DFT results

RPBE on rescaled rev-vdW-DF2 geometries gives outward diffusion of P at the Ru(10-10) surface (1.4 P atoms/nm², from its most stable site 2.15 to 4.3 Å deep to that on the surface) (remark: not checked against measurements; metastable, as a structure with a displaced host atom lies over 1 eV lower; the saddle leads to a state with a displaced host atom; not the effective barrier, as the route passes a lower minimum that would trap the atom) a transition-state energy relative to the initial state, excluding zero-point energy of 0.01 eV.
RPBE on rescaled rev-vdW-DF2 geometries gives C out-diffusion at the Al/Rh-terminated RhAl(110) surface (1.3 C nm⁻², initial state: lowest-energy site 2.15–4.3 Å deep, final state: lowest-energy site ≤ 2.15 Å deep) (remark: not checked against measurements; not the effective barrier, as the route passes a lower minimum that would trap the atom) a transition-state energy relative to the initial state, excluding zero-point energy of 0.73 eV.